Simulation summary

RbErZnSe₃ (space group Cmcm)
functional: G0W0 from r²SCAN
remark: 4f levels left out
min. Eg^dir (G0W0, r2SCAN start): 3.82 eV
difference between the direct and fundamental band gaps (G0W0 from r2SCAN): 0.00 eV

Mg₂HgCdS₄ (space group I-42m), start: r²SCAN
functional: G0W0 from r²SCAN
min. Eg^dir (G0W0, r2SCAN start): 3.07 eV
difference between the direct and fundamental band gaps (G0W0 from r2SCAN): 0.00 eV

rutile SnO2 (space group P42/mnm), start: r²SCAN
functional: G0W0 from r²SCAN
min. Eg^dir (G0W0, r2SCAN start): 3.41 eV
difference between the direct and fundamental band gaps (G0W0 from r2SCAN): 0.00 eV
measured: band gap = 3.5 eV (rutile)

CsHf₂Br₉ (space group P2/c)
functional: G0W0 from r²SCAN
min. Eg^dir (G0W0, r2SCAN start): 5.49 eV
difference between the direct and fundamental band gaps (G0W0 from r2SCAN): 0.10 eV

hexagonal Mg₃BN₃, start: r²SCAN
functional: G0W0 from r²SCAN
min. Eg^dir (G0W0, r2SCAN start): 3.29 eV
difference between the direct and fundamental band gaps (G0W0 from r2SCAN): 0.00 eV

Li3CuO3 (space group P42/mnm), start: r²SCAN
functional: G0W0 from r²SCAN
min. Eg^dir (G0W0, r2SCAN start): 3.36 eV
difference between the direct and fundamental band gaps (G0W0 from r2SCAN): 0.08 eV

BaNd₂S₄ (space group I-42d)
functional: G0W0 from r²SCAN
remark: 4f levels left out
min. Eg^dir (G0W0, r2SCAN start): 3.43 eV
difference between the direct and fundamental band gaps (G0W0 from r2SCAN): 0.15 eV

KAlTe2 (space group I4/mcm), start: r²SCAN
functional: G0W0 from r²SCAN
min. Eg^dir (G0W0, r2SCAN start): 3.14 eV
difference between the direct and fundamental band gaps (G0W0 from r2SCAN): 0.06 eV

TiNbSbO6 (space group P-1), start: r²SCAN
functional: G0W0 from r²SCAN
min. Eg^dir (G0W0, r2SCAN start): 3.95 eV
difference between the direct and fundamental band gaps (G0W0 from r2SCAN): 0.00 eV

Zr₃SiO₈ (space group I-42m), start: r²SCAN
functional: G0W0 from r²SCAN
min. Eg^dir (G0W0, r2SCAN start): 6.41 eV
difference between the direct and fundamental band gaps (G0W0 from r2SCAN): 0.22 eV

Bi₃O₂Se₃ (space group I4/mmm), start: r²SCAN
functional: G0W0 from r²SCAN
min. Eg^dir (G0W0, r2SCAN start): 1.04 eV
difference between the direct and fundamental band gaps (G0W0 from r2SCAN): 0.01 eV

Sc₃IrO₆ (space group R-3), start: r²SCAN
functional: G0W0 from r²SCAN
min. Eg^dir (G0W0, r2SCAN start): 4.09 eV
difference between the direct and fundamental band gaps (G0W0 from r2SCAN): 0.00 eV

CaFe2O4-type BaDy₂O₄
functional: G0W0 from r²SCAN
remark: 4f levels left out
min. Eg^dir (G0W0, r2SCAN start): 5.41 eV
difference between the direct and fundamental band gaps (G0W0 from r2SCAN): 0.00 eV

C5A3 (Ca₅Al₆O₁₄), start: r²SCAN
functional: G0W0 from r²SCAN
min. Eg^dir (G0W0, r2SCAN start): 7.23 eV
difference between the direct and fundamental band gaps (G0W0 from r2SCAN): 0.02 eV

ZnTiF₆ (space group R-3), start: r²SCAN
functional: G0W0 from r²SCAN
min. Eg^dir (G0W0, r2SCAN start): 8.46 eV
difference between the direct and fundamental band gaps (G0W0 from r2SCAN): 0.03 eV

Tm₂TeS₂ (space group Immm), start: r²SCAN
functional: G0W0 from r²SCAN
remark: 4f levels left out
min. Eg^dir (G0W0, r2SCAN start): 3.43 eV
difference between the direct and fundamental band gaps (G0W0 from r2SCAN): 0.37 eV